Ga3 Nd1 in Pm-3m
functional: LDA+U
volume per atom: 19.1 A^3/atom